{"compound": "MgCrO3", "space_group": "R-3", "method": "HSE06", "spin polarisation near the Fermi level [%]": 100}
{"compound": "SrMoF6", "space_group": "R-3", "system": "O atom occupying a F lattice site (OF), 4.17% O doping", "method": "GAM", "spin polarisation near the Fermi level [%]": 100, "total spin moment per cell [μB]": 7, "maximum atom-resolved spin moment [μB]": 1.774}
{"compound": "KReBr6", "space_group": "R-3", "system": "Ru atom occupying a Re lattice site (RuRe), 1 out of 4", "method": "BLYP", "spin polarisation near the Fermi level [%]": 29.71}
{"compound": "Mn8Co", "space_group": "I4/mmm", "system": "(101) facet, 9.4 Å thick layer", "method": "PBEsol", "remark": "doubtful", "spin polarisation near the Fermi level [%]": 0.99, "maximum atom-resolved spin moment [μB]": 2.754}
{"compound": "L12 MnPt3", "space_group": "Pm-3m", "system": "Ni substituting for Mn, 1 in 8", "method": "PBEsol", "remark": "doubtful", "spin polarisation near the Fermi level [%]": 21.57, "total spin moment per cell [μB]": 29.97}
{"compound": "MgCr5Se8", "space_group": "F-43m", "method": "TPSS", "spin polarisation near the Fermi level [%]": 99.82, "maximum atom-resolved spin moment [μB]": 3.622}
{"compound": "MgCr5Te6Se2", "space_group": "R3m", "method": "r²SCAN", "spin polarisation near the Fermi level [%]": 92.02, "maximum atom-resolved spin moment [μB]": 3.855, "mixing enthalpy with respect to F-43m MgCr5Te8 and F-43m MgCr5Se8 [meV per atom]": 15.23}
{"compound": "corundum-type V2O3", "system": "(11-20) facet, 7.2 Å thick layer", "method": "r²SCAN+D3(BJ)-ATM", "spin polarisation near the Fermi level [%]": 100}
{"compound": "TaCo6Ga", "space_group": "P4/mmm", "method": "PBEsol", "remark": "doubtful", "spin polarisation near the Fermi level [%]": -50.88}
{"compound": "AmP", "space_group": "Fm-3m", "system": "(110) surface, 11.9 Å film", "method": "PBEsol", "spin polarisation near the Fermi level [%]": 98.06, "maximum atom-resolved spin moment [μB]": 5.956}
{"compound": "MnAu5Cu", "space_group": "P4/mmm", "method": "PBEsol", "remark": "doubtful", "spin polarisation near the Fermi level [%]": -22.88}
{"compound": "CaCdFe2Ge4O12", "space_group": "C2", "method": "r²SCAN", "spin polarisation near the Fermi level [%]": -87.51, "maximum atom-resolved spin moment [μB]": 3.693, "mixing enthalpy with respect to C2/c CaFeGe2O6 and C2/c CdFeGe2O6 [meV per atom]": -2.907}
{"compound": "NdTe", "system": "(001)-oriented film, ~10 Å thick", "method": "PBEsol", "spin polarisation near the Fermi level [%]": 90.89, "maximum atom-resolved spin moment [μB]": 3.511}
{"compound": "GdSnO", "space_group": "P4/nmm", "method": "HSE06", "spin polarisation near the Fermi level [%]": 7.74, "maximum atom-resolved spin moment [μB]": 6.933}
{"compound": "Ir3Co4", "space_group": "P-1", "system": "(001) facet, 11.6 Å thick layer", "method": "HSE06", "remark": "doubtful: the cells may be in different spin or electronic states, so their differences needn't come from the stated change", "spin polarisation near the Fermi level [%]": -17.10, "maximum atom-resolved spin moment [μB]": 2.346}
{"compound": "Cu2Ti3CrS8", "space_group": "R-3m", "system": "Te atom occupying a S lattice site (TeS) (next to 1 Cu and 3 Ti), 1 out of 16", "method": "HSE06", "remark": "not the ground state; doubtful", "spin polarisation near the Fermi level [%]": 71.31, "total spin moment per cell [μB]": 7.964}
{"compound": "Ti2ZrMoSe8", "space_group": "C2/m", "method": "HSE06", "remark": "doubtful: differences from other cells or methods may come from unequal k-meshes, smearings or other settings", "spin polarisation near the Fermi level [%]": 65.16}
{"compound": "TaSnPtS6", "space_group": "P1", "system": "vanadium atom occupying a Ta lattice site, 1 out of 4", "method": "optB88-vdW", "spin polarisation near the Fermi level [%]": 9.70, "total spin moment per cell [μB]": 2.755, "maximum atom-resolved spin moment [μB]": 1.977}
{"compound": "Ni4AuIn", "space_group": "F-43m", "system": "neutral Ni-site vacancy (VNi), supercell of 24 atoms", "method": "r²SCAN", "remark": "doubtful", "spin polarisation near the Fermi level [%]": -42.65, "total spin moment per cell [μB]": 7.07}
{"compound": "WTi2C2Si", "space_group": "P3m1", "system": "Mn atom occupying a Ti lattice site (MnTi) (site 3 of 4), 1 out of 16", "method": "r²SCAN", "spin polarisation near the Fermi level [%]": 1.39, "total spin moment per cell [μB]": 2.46, "maximum atom-resolved spin moment [μB]": 2.421}
{"compound": "Ba2EuCu6Al3", "space_group": "C2/m", "method": "PBEsol", "spin polarisation near the Fermi level [%]": 46.76, "ω_max(Γ) of the simulation cell [cm^-1]": 326.1, "maximum atom-resolved spin moment [μB]": 6.781, "mixing enthalpy with respect to R-3m BaCu2Al and R-3m EuCu2Al [meV per atom]": 17.69}
{"compound": "Mn2ZnGa", "space_group": "Fm-3m", "system": "(110) facet, 4.1 Å thick layer", "method": "r²SCAN+rVV10", "remark": "doubtful", "spin polarisation near the Fermi level [%]": -55.05}
{"compound": "Cu2ZnSnO4", "space_group": "Pmm2", "system": "In substituting for Cu (site 1 of 2), 1 in 8", "method": "r²SCAN+D3(BJ)-ATM", "spin polarisation near the Fermi level [%]": -22.83, "total spin moment per cell [μB]": 2.215, "maximum atom-resolved spin moment [μB]": 0.607}
{"compound": "Cr2NbMoN4", "space_group": "P3m1", "system": "neutral Cr-site vacancy (VCr) (site 2 of 2), supercell of 32 atoms", "method": "r²SCAN", "remark": "doubtful", "spin polarisation near the Fermi level [%]": 1.08, "maximum atom-resolved spin moment [μB]": 2.308}
{"compound": "MnCo2Ge", "space_group": "Fm-3m", "system": "Al atom occupying a Mn lattice site (AlMn), 1 out of 8", "method": "r²SCAN", "remark": "doubtful: the average over energy may be far from the value at the Fermi level itself, and can even change the other way", "spin polarisation near the Fermi level [%]": 52.94}
{"compound": "Hf3TaFe4", "space_group": "P4/mmm", "system": "neutral Hf-site vacancy (VHf) (site 2 of 2), supercell of 32 atoms", "method": "TM", "remark": "doubtful: the cells may be in different spin or electronic states, so their differences needn't come from the stated change", "spin polarisation near the Fermi level [%]": 1.98, "total spin moment per cell [μB]": 0.267}
{"compound": "Fe2CoPt2Ni", "space_group": "P4mm", "system": "(110) facet, 7.5 Å thick layer", "method": "PBEsol", "remark": "doubtful", "spin polarisation near the Fermi level [%]": -58.14}
{"compound": "LaMnOTe2", "space_group": "C2/m", "system": "Sb atom occupying a Te lattice site (SbTe) (3-fold site), 1 out of 12", "method": "PBEsol", "remark": "not the ground state; doubtful: the average over energy may be far from the value at the Fermi level itself, and can even change the other way", "spin polarisation near the Fermi level [%]": 5.98}
{"compound": "MgMnAu2", "space_group": "Fm-3m", "system": "(110) facet, 9.0 Å thick layer", "method": "r²SCAN+rVV10", "spin polarisation near the Fermi level [%]": -18.36, "maximum atom-resolved spin moment [μB]": 4.466}
{"compound": "ordered RhNiAs0.5P0.5", "space_group": "P4mm", "system": "neutral Rh-on-As antisite defect (RhAs), supercell of 24 atoms", "method": "AM05", "spin polarisation near the Fermi level [%]": -5.10, "total spin moment per cell [μB]": 1.969, "maximum atom-resolved spin moment [μB]": 0.671}
{"compound": "CoCu8", "space_group": "I4/mmm", "system": "(001) facet, 5.3 Å thick layer", "method": "PBEsol", "spin polarisation near the Fermi level [%]": -41.25, "maximum atom-resolved spin moment [μB]": 1.661}
{"compound": "Hf5Fe4Ga", "space_group": "P4/mmm", "method": "HSE06", "remark": "doubtful", "spin polarisation near the Fermi level [%]": 37.20}